Simulation summary

Within r2SCAN+rVV10, a surface Cu atom (bonded to 9 Cu, and to F of the adsorbate; 0.1 Å above the adsorbate-free surface's top heavy atom; one of 2 alike) beside intact adsorbed HfF4 on Cu(111) (clean surface) (adsorption density 1.14 nm⁻²) is found to have a shortest Cu–Cu bond length of 2.51 angstrom, an upper end of the Cu–Cu bond-length range of 2.57 angstrom and a Cu–F bond length to the adsorbate of 2.15 angstrom.